Ru segregated to the Σ11 (113)[1-10] symmetric tilt GB in face-centred cubic Rh, 1.19 at/nm² of solute
functional: r2SCAN
remark: this method missed its lab check; the solute's site lies off the boundary plane
lowest segregation energy E_seg,min with respect to the most stable solute site in bulk Rh (negative if bound): -0.01 eV